First-principles data

| crystal | case | theory | remark | result |
|---|---|---|---|---|
| α-cristobalite SiO2(101) with 4.9 single silanols per nm² | etch step (*O)3SiF + CF4(g) → (*O)2SiF2 + *OCF3 (CF4 breaking the Si-O back bond), 1.63 nm² cell | r²SCAN+rVV10 | charges from the smooth valence density | Bader charge of the reacting Si atom at the transition state 3.28 e; Bader charge of the reacting O atom at the transition state -1.53 e; Bader charge of the reacting C atom at the transition state 2.58 e; Bader charge of the reacting F atom at the transition state -0.81 e |
| low-density a-InGaZnO4 (ρ = 4.75 g/cm³) | In atom (bonded to 4 O at 2.02 to 2.10 Å), defect-free, quenched sample 4 | HSE06 on r²SCAN geometries | such values missed their lab check, which had only other elements; a learned potential made the glass | quadrupole coupling C_Q of ¹¹⁵In 361 MHz |